{"formula": "hydroxylated α-Al2O3(0001), with 15.3 bridging OH per nm²", "case": "Al atom (in C2H6Al; bonded to 2 C, and to 2 O of the surface) of the adsorbed product of the step O-H* + AlMe3 → O-AlMe2* + CH4, coverage 0.73 per nm²", "xc": "HSE06 ΔSCF on r2SCAN+rVV10 geometries", "remark": "its lab check passed, but had no case like this; the product may have lower forms", "core-level Al 2p3/2 binding-energy shift (relative to the substrate's own line) [eV]": -0.21}
{"formula": "clean (10-10) surface of AlN", "case": "surface Al atom (bonded to 3 N, and to F of the adsorbate; 0.1 Å above the adsorbate-free surface's top heavy atom; one of 2 alike) beside intact adsorbed BF3, at a coverage of 1.08/nm²", "xc": "HSE06 ΔSCF on r2SCAN+rVV10 geometries", "remark": "its lab check passed, but had no case like this; at best metastable, as a reacted form is lower; a bond of the surface opens", "core-level Al 2p3/2 binding-energy shift (relative to the substrate's own line) [eV]": 0.76}